Computed values

- KLaHf₂O₆ in P4/mmm: r2SCAN bulk modulus 183 GPa
- TaIr3 in Pmmn: PBEsol bulk modulus 350 GPa
- Cr₃FeCo₄ in I4/mmm: MACE-MPA-0 (machine-learned potential) bulk modulus 202 GPa
- HgInPS in R3m: r2SCAN bulk modulus 62 GPa
- CsZn₄P₂As in P4/mmm: PBEsol bulk modulus 41 GPa
- Li₅AgO₄ in C2/m: SevenNet-l3i5 (machine-learned potential) bulk modulus 69 GPa
- ordered Hf₀.₅Ti₀.₅MoO₅ in P-1: PBEsol bulk modulus 36 GPa
- YPt₂B₂C (yttrium platinum borocarbide) in I4/mmm: PET-OMat-S (machine-learned potential) bulk modulus 205 GPa
- Zr₄C₃ in R-3m: PBEsol bulk modulus 164 GPa
- MnPt₅Sb in P4/mmm: LDA bulk modulus 221 GPa
- CoNi2Cu2Al5 in P4mm: HSE06 bulk modulus 144 GPa
- ordered InGaS₂.₅Se₀.₅ in C2: r2SCAN bulk modulus 85 GPa
- Sc6Ru3Pd2 in Immm: HSE06 bulk modulus 123 GPa
- Li₂NbVS₄ in P-6m2, keeping the Li₂NbVSe₄ lattice: r2SCAN bulk modulus 43 GPa
- CaAu₃Ni₂ in P6/mmm, keeping the BaAu₃Ni₂ lattice: PBEsol bulk modulus 94 GPa
- zincblende cadmium telluride in F-43m: LDA bulk modulus 48 GPa; vs experiment: bulk modulus = 42.4 GPa (zincblende)
- BaCaCdP₂ in Cmc2₁: PET-OMat-S (machine-learned potential) bulk modulus 44 GPa
- CoPt₃ in P4/nmm: PBEsol bulk modulus 271 GPa
- HfZr₄Hg in P4/mmm, keeping the HfZr₄Zn lattice: r2SCAN bulk modulus 111 GPa
- CoCu₂In₃ in P-3m1: PBEsol bulk modulus 117 GPa
- IrAuS₄ in P2/m: MACE-MPA-0 (machine-learned potential) bulk modulus 57 GPa
- SrCaTiO₄ in Cmcm: rigid-ion Morse (force field) bulk modulus 129 GPa
- Y3Pd2Al in P4/mmm: SevenNet-0 (machine-learned potential) bulk modulus 77 GPa
- TiVO₄ in Pmmm: MACE-MPA-0 (machine-learned potential) bulk modulus 192 GPa
- Mg₇Tl in P-6m2: MACE-MPA-0 (machine-learned potential) bulk modulus 35 GPa
- Zr₃O in P6₃22: r2SCAN bulk modulus 141 GPa
- CoNiCu₅ in Cm: PET-OMat-S (machine-learned potential) bulk modulus 159 GPa
- ordered Mg₀.₂₅Cd₀.₂₅Hg₀.₅Se in R3m: r2SCAN bulk modulus 50 GPa
- ordered Cs₀.₂₅Rb₀.₇₅GdS₂ in R-3m: HSE06 bulk modulus 43 GPa
- SrPdF₆ in R-3: PBEsol bulk modulus 16 GPa
- SrPt₂O₆ in P-31m: PBEsol bulk modulus 98 GPa
- Al₃S₂ in R-3m: PBEsol bulk modulus 76 GPa